DFT results

Crystal; Symmetry; Functional; Energy of formation [eV/atom]
HgBe₃Te₄; P4̄m2; r2SCAN+rVV10; -0.34
Ca₂Th₂AsSe₃; I4/mmm; r2SCAN+rVV10; -1.91
LiHgZn₇GaSe₂S₈; P2₁; r2SCAN+rVV10; -0.89
ZrAsSe; Immm; r2SCAN; -1.28